First-principles data

The (100) surface plane of SnZn2GeAs4 (No. 82) (14.4 Å thick film) was studied in r2SCAN, where its electron affinity χ equals 4.61 eV. Within HSE06, the (10-10) surface of Cs2CaCdI6 (P-3m1) (21.4 Å film) is found to have an electron affinity χ of 2.65 eV. The (100) surface plane of Ti2CaSrO6 (No. 121) (10.8 Å thick film) was studied in r2SCAN, where its electron affinity χ equals 3.54 eV. The (110) surface plane of SnZn2O4 (No. 65) (14.4 Å thick film) was studied in HSE06, where its electron affinity χ equals 4.38 eV. Measurements on SnZn2O4 (Fd-3m) find an electron affinity of 4.1 eV. Within HSE06, a (001) surface slab of CaLiAs (≈8 Å thick, Ca → Cd substitution at the outermost Ca sites) is found to have an electron affinity χ of 2.69 eV. Within r2SCAN, the (10-10) surface of K2NaBi (P63/mmc) (9.8 Å film) is found to have an electron affinity χ of 2.31 eV. The (110) surface plane of Sn2Pb2S3Se (No. 99) (14.7 Å thick film) was studied in HSE06, where its electron affinity χ equals 3.33 eV. Within BEEF-vdW, the (010) surface of InAlSe2 (Cc) (13.0 Å film) is found to have an electron affinity χ of 3.85 eV.